Calculated properties

Within r2SCAN+rVV10 + harmonic transition-state theory on rescaled r2SCAN geometries and vibrations, B migration by the interstitial mechanism in ScAl (space group Pm-3m) (under 1 bar each of B2H6 and H2, as if the solution stayed dilute and no compound formed) (remark: not checked against measurements; the whole cell distorts at a saddle, so it may depend much on the cell's size; beyond the dilute limit, so only a formal value) is found to have a log10 of the permeability in atoms/(m s) (400 °C) of 16.1 and a log10 of the permeability in atoms/(m s) (800 °C) of 20.5.
Within r2SCAN + harmonic transition-state theory, interstitial H (H_i) diffusion in tetragonal Ta4N3 (space group I4/mmm) (no tunneling, in the fastest direction, within the (001) plane, under 1 bar of H2, as if the solution stayed dilute and no compound formed) (remark: not checked against measurements) is found to have a log10 of the permeability in atoms/(m s) (100 °C) of -20.2, a log10 of the permeability in atoms/(m s) (400 °C) of -2.4 and a log10 of the permeability in atoms/(m s) (800 °C) of 5.8.